DFT results

monoclinic Al5GaP3As3 (space group Cm) by PET-MAD-S 1.6 (machine-learned potential) -> VRH shear modulus G 43.28 GPa, Hill-averaged Young's modulus 108.3 GPa, maximum zone-centre vibrational frequency of the computational cell 415.4 cm-1, mixing energy relative to Al2PAs and Ga2PAs in the R3m structure 3.028 meV atom⁻¹, VRH Poisson's ratio 0.251, Vickers hardness H_V from an empirical formula 6.536 GPa